cubic ScAgCuIn (space group F-43m)
functional: r2SCAN
remark: without LO-TO splitting
highest phonon wavenumber at q = 0 (without LO–TO splitting): 213 cm^-1

orthorhombic Nb (niobium metal) (space group Fddd), +1.5% (010) biaxial strain
functional: HSE06
remark: without LO-TO splitting
highest phonon wavenumber at q = 0 (without LO–TO splitting): 214 cm^-1

rhombohedral FrIrF$_{6}$ (space group R-3)
functional: r2SCAN
remark: without LO-TO splitting
highest phonon wavenumber at q = 0 (without LO–TO splitting): 656 cm^-1

ZrMo2B2 (space group I4/mmm)
functional: PBEsol
remark: without LO-TO splitting
highest phonon wavenumber at q = 0 (without LO–TO splitting): 764 cm^-1

rhombohedral Ge$_{3}$N$_{2}$ (space group R-3m)
functional: HISS
remark: without LO-TO splitting
highest phonon wavenumber at q = 0 (without LO–TO splitting): 644 cm^-1

rhombohedral Hf$_{2}$PdN (space group R3m)
functional: PET-OMAD-S (machine-learned potential)
remark: without LO-TO splitting
highest phonon wavenumber at q = 0 (without LO–TO splitting): 528 cm^-1

hexagonal ordered AlTe$_{0.5}$Se$_{0.5}$ (space group P-6m2)
functional: LDA
remark: without LO-TO splitting
highest phonon wavenumber at q = 0 (without LO–TO splitting): 461 cm^-1

Ba2AsPS6 (space group R3)
functional: rVV10
remark: without LO-TO splitting
highest phonon wavenumber at q = 0 (without LO–TO splitting): 576 cm^-1